Calculated properties

formula, symmetry, functional, G_Hill [GPa], E_VRH [GPa], elastic stiffness c11 [GPa], elastic stiffness c12 [GPa], elastic stiffness c13 [GPa], elastic stiffness c33 [GPa]
CoCu, P-6m2, MEAM (force field), 63.60, 172.3, 297.4, 152.4, 146.6, 287.7